{"formula": "the reaction Sc(Me-amd)Cp2* + H* → Sc(Me-amd)(Cp)* + CpH* on Al/Sc-terminated Al3Sc(111) precovered with 6.9 H per nm²", "case": "2.03 nm² cell, Me-amd: N,N'-dimethylacetamidinate", "xc": "rev-vdW-DF2", "remark": "the layer rearranges into a higher form than its reference, and a lower one may exist; the search may have missed a lower arrangement of the layer; the barrier may be too low, as DFT didn't follow the whole path; DFT didn't follow the whole path; the saddle is mainly another motion than the bond's breaking", "Sc-C bond length in the transition state (breaking bond) [Å]": 2.52, "C···H distance in the TS geometry (bond making) [Å]": 1.20, "TS imaginary mode frequency with a frozen slab (absolute value) [cm^-1]": 83, "transition-state net Bader charge of the adsorbate [e]": 0.04, "ΔZPE‡ (forward) [eV]": 0.02}